DFT results

| Compound | Symmetry | System | Functional | Work function Φ [eV] |
|---|---|---|---|---|
| CaZn5 | P6/mmm | (10-10) surface, ending in Zn over 2 Zn | r2SCAN | 4.18 |
| tetragonal YSc4Zn5(100) slab | P4/mmm | YSc4 termination above 5 Zn | r2SCAN | 3.21 |
| tetragonal Ti2Ag(101) slab | I4/mmm | Ag termination above Ti | r2SCAN | 4.08 |
| tetragonal V5S4(100) slab | I4/m | S termination above V | r2SCAN | 3.83 |
| orthorhombic Ba4Zn3Al(011) slab | Pmm2 | a half-occupied layer of Ba termination above 2 Zn | r2SCAN | 2.37 |
| tetragonal Sc5Sb4Te(310) slab | I4/m | Sc5Sb4Te termination above Sc5Sb4Te | r²SCAN+rVV10 | 3.95 |
| Y3Pd20P6 | Fm-3m | (111) surface, ending in 3 Pd over 3 Pd and 3 P | r2SCAN | 4.72 |
| hexagonal Zr5Ge3(0001) slab | P63/mcm | Zr3Ge3 termination above 2 Zr | r2SCAN | 3.99 |
| tetragonal NdMgSn(101) slab | I4/mmm | Nd termination above Sn | r2SCAN | 2.63 |
| G-phase Ti6Co7Al16(100) slab | - | 4 Al termination above Ti | r2SCAN | 4.25 |
| monoclinic Ni5Pt2(001) slab | C2/m | a half-occupied layer of Ni termination above Pt | r2SCAN | 4.82 |
| orthorhombic SrCo2GeN(001) slab | Cmcm | SrGe termination above Co | r2SCAN | 2.50 |
| orthorhombic CuCrZrS4(011) slab | Imma | a half-occupied layer of Cr termination above Cu | r2SCAN | 4.99 |
| BiRhGeO6 | P-31c | (10-10) surface, ending in half a plane of Bi2O4 over RhGe | r2SCAN | 5.30 |
| tetragonal PtPb3Bi(100) slab | P42/mnm | Bi termination above Pb | r²SCAN+rVV10 | 4.10 |
| In2SnBi2 | C2/m | (113) surface, ending in SnBi over In | r²SCAN+rVV10 | 4.07 |